Computed values

DFT (PBEsol) predicts that ZrRhZnIn(110) surface (space group F-43m, No. 216) (6.9 Å thick film) has a N(E) within ~0.2 eV of E_F of 0.734 states/eV per atom. DFT-LDA gives a Se-on-N substitution (Se_N) in MgCN2 (space group R-3m, No. 166) (substitution level 1/32) a total spin moment per cell of 1 Bohr magnetons and a largest on-site spin moment of 0.223 Bohr magnetons. HSE06 hybrid DFT gives a neutral La-on-Cu antisite (4-fold site) in LaCu7O12 (space group Im-3) (40-atom cell) a N(E) within ~0.4 eV of E_F of 0.220 states/eV per atom. PET-OMAD-S (machine-learned potential) gives a neutral missing As atom (V_As) (site 4 of 5) in Ga3Al3NAs5 (space group Pm, No. 6) (24 atoms per supercell, pure elements as reference) an energy of formation of 2.32 eV. DFT (PBEsol) predicts that the (010) surface of Ca3Ni2Sn4 (space group C2/m) (4.6 Å film) has a N(E) within ~0.2 eV of E_F of 0.707 states/eV per atom. DFT (PBEsol) predicts that neutral Co on the Ge site (Co_Ge) in Co7Ge (space group Pmm2, No. 25) (32-atom supercell) has a N(E) within ~0.4 eV of E_F of 1.059 states/eV per atom, a spin polarization near the Fermi level of -50.14 %, a total spin moment per cell of 42.27 Bohr magnetons and a largest on-site spin moment of 1.624 Bohr magnetons. N12 predicts that a Cu-on-Ag substitution (Cu_Ag) (4-fold site) in Ba2PdAg3Sb4 (space group P-4m2, No. 115) (substitution level 1/12) (remark: doubtful: it includes the strain energy of another functional's geometry) has a substitution energy E_sub of -0.07 eV. r2SCAN meta-GGA gives a W-on-vanadium substitution (W_V) in VIr3 (space group Pm-3m, No. 221) (substitution level 1/8) a substitution energy E_sub of 0.80 eV.